First-principles data

According to HISS, the (100) surface of AlBaSiF (P4/nmm) (t_film = 4.2 Å) has a calculated E_gap of 1.24 eV.
At the HSEsol level, Hf₃ScC₂S₂ (P3m1) shows a calculated E_gap of 0.00 eV.